Calculated properties

With r2SCAN+U, we obtain for the neutral nickel vacancy (V(Ni)) in Ni₃(O₂)₄ in R3̄ (Ni-rich) a formation energy of 2.8 eV.
With r²SCAN, we obtain for the neutral bismuth vacancy (V(Bi)) in BiOSe in I4/mmm (Bi-rich) a formation energy of 2.6 eV.
With r2SCAN+rVV10, we obtain for a neutral Sb vacancy in BiSb3S6 in P21/m (site 2e at 0.97 0.25 0.69, Sb-rich) a formation energy of 2.0 eV.
Calculations on the neutral magnesium vacancy (V(Mg)) in Mg₂Mn₃ScS₈ in C2/m (Mg-rich) with r²SCAN yield a formation energy of 3.7 eV.
With r²SCAN, we obtain for the neutral oxygen vacancy (Vac(O)) in brannerite-type zinc metavanadate (site 4i at 0.35 0 0.89, O-rich) a formation energy of 3.1 eV.
With r²SCAN, we obtain for the neutral antimony vacancy (V(Sb)) in FeCuSb in P4/nmm (Sb-rich) (remark: ends as Cu on Sb's site beside a vacancy of Cu) a formation energy of 1.4 eV.
With r²SCAN, we obtain for the neutral oxygen vacancy (V(O)) in Cu₂ZnO₄ in Fd3̄m (O-rich) a formation energy of 1.7 eV.
Calculations on the neutral indium vacancy (V(In)) in Heusler ScNi₂In (In-rich) with r²SCAN (remark: ends as Ni on In's site beside a vacancy of Ni) yield a formation energy of 1.7 eV.
With r2SCAN+U, we obtain for a neutral O vacancy in alpha-NiMoO4 in C2/m (site 8j at 0.16 0.34 0.58, O-rich) a formation energy of 3.9 eV.
Calculations on the neutral silver vacancy (V(Ag)) in AZTS in I4̄2m (Ag-rich) with r²SCAN yield a formation energy of 0.8 eV.
Calculations on the neutral carbon vacancy (V(C)) in C₈H₈CdN₆S₂ in P2₁/c (site 4e at 0.44 0.03 0.09, C-rich) with r2SCAN+rVV10 yield a formation energy of 1.2 eV.
Calculations on the neutral magnesium vacancy (V(Mg)) in ordered Mg₀.₅Zn₀.₅Se in Cm (site 2a at 0.25 0 0.74, Mg-rich) with r2SCAN+rVV10 yield a formation energy of 5.4 eV.